Computed values

According to HSE, Rb2Cr2O(AsO4)2 [No. 62] has a calculated smallest valence-to-conduction band separation at the same k-point of 3.89 eV.

At the r2SCAN+rVV10 level, RbAg2TeCl8 [No. 2] shows a nearest-neighbour bond length d(Ag–Cl) of 2.45 angstrom, a nearest-neighbour bond length d(Te–Cl) of 2.55 angstrom and a nearest-neighbour bond length d(Rb–Cl) of 3.28 angstrom.